Calculated properties

[r2SCAN+rVV10] Ca5Bi3F (space group I4/mcm), at 600 K: frequency at which the normalised accumulated lattice thermal conductivity reaches 50% = 32 cm⁻¹, frequency at which the normalised accumulated lattice thermal conductivity reaches 90% = 143 cm⁻¹
[r2SCAN] YWN3 (space group Ama2, no. 40): per-axis rms displacement of Y atoms from equilibrium at 0 K = 0.039 Å, per-axis rms displacement of W atoms from equilibrium at 0 K = 0.026 Å, per-axis rms displacement of N atoms from equilibrium at 0 K = 0.056 Å
[r2SCAN] TlScS2 (space group P63/mmc): phonon contribution to the Helmholtz free energy (T = 50 K) = 30 meV/atom, phonon contribution to the Helmholtz free energy (T = 100 K) = 25 meV/atom, phonon contribution to the Helmholtz free energy (T = 200 K) = 2 meV/atom, phonon contribution to the Helmholtz free energy (T = 298 K) = -31 meV/atom, phonon contribution to the Helmholtz free energy (T = 600 K) = -175 meV/atom, phonon contribution to the Helmholtz free energy (T = 1000 K) = -425 meV/atom
[r2SCAN+U] La3CoO6 (space group Cmc2_1, no. 36): square root of the a-axis mean-square displacement of La at 298 K = 0.075 Å, u_rms(La) along b at 298 K = 0.077 Å, r.m.s. amplitude of thermal vibration of La along the c-axis at T = 298 K = 0.072 Å, square root of the a-axis mean-square displacement of Co at 298 K = 0.085 Å, u_rms(Co) along b at 298 K = 0.079 Å, r.m.s. amplitude of thermal vibration of Co along the c-axis at T = 298 K = 0.066 Å